Calculated properties

[r²SCAN+rVV10] slab of hexagonal wurtzite AlN(0001) in contact on both sides with the (0001) surface of short-circuited rhenium electrodes, 8 cation planes thick, hcp Re strained to fit the film, abrupt single-domain model, at the interface that the polarization points away from (remark: not checked against measurements): 2D density of N(film)···Re(electrode) close contacts = 20.0 per nm², minimum N(film)–Re(electrode) interatomic distance d_min = 2.19 Å, mean contact distance d(N_film–Re_electrode) = 2.38 Å, 2D density of Al(film)···Re(electrode) close contacts = 28.0 per nm², minimum Al(film)–Re(electrode) interatomic distance d_min = 2.79 Å, mean contact distance d(Al_film–Re_electrode) = 3.05 Å